Simulation summary

Formula	Space group	System	Method	Result
gadolinium telluride (Gd$_{4}$Te$_{7}$)	P$\bar{4}$m2, no. 115	-	r²SCAN with spin-orbit coupling in second variation	r2SCAN m$_{orb}$ at the site with the largest local moment 0.021 Bohr magnetons
barium lanthanum fluoride (BaLaF$_{5}$)	P4/nmm, no. 129	-	r2SCAN	enthalpy of formation -4.4 eV atom⁻¹
magnesium indium gallium selenide (MgInGaSe$_{4}$)	I$\bar{4}$, no. 82	-	r²SCAN+rVV10	bulk modulus 37 GPa
Rb3GaF6	Fm-3m	-	HSE06	calculated VBM–CBM gap 8.3 eV
scandium indium telluride (ScInTe$_{2}$)	R$\bar{3}$m, no. 166	-	r²SCAN+rVV10	net magnetic moment μ 0.0 μB/atom
calcium copper vanadium oxide (CaCu$_{2}$V$_{2}$O$_{8}$)	P$\bar{1}$, no. 2	-	r²SCAN+U	V/N 13 A^3/atom
CaPt4Ge2	P42/mnm	(221) surface	r2SCAN	surface energy γ 1.2 J/m^2
CoPS	Pbca, no. 61	-	DD-r²SCANH	difference between the lowest direct and fundamental band gaps (E$_{dir}$ − E$_{g}$) in DD-r2SCANH 0.23 eV
Ti2GeC MAX phase	P63/mmc	-	r2SCAN	V/N 13 A^3/atom
La12Ni5Bi	Immm	-	r2SCAN	ρ 6.80 g/cm^3; formation energy with respect to competing phases 16 meV per atom; cohesion energy 4.36 eV atom⁻¹; D(E$_{F}$) 0.91 per eV per atom
intermetallic Co$_{2}$Sn$_{13}$	P$\bar{1}$, no. 2	-	PBEsol+DMFT at 600 K with a fixed double counting, paramagnetic	E$_{g}$ (DMFT, paramagnetic) 0.0 eV; effective mass enhancement from dynamical mean-field theory 1.09; electronic specific heat coefficient γ per formula unit from dynamical mean-field theory 14.8 mJ/(mol K²); max. local √⟨m_z²⟩ (DMFT) 1.34 Bohr magnetons; largest PM-state long-lived site magnetic moment along one axis calculated with DMFT 0.07 Bohr magnetons
Cs$_{2}$In$_{2}$As$_{2}$O	C2/m, no. 12	-	HSE06	calculated VBM–CBM gap 1.8 eV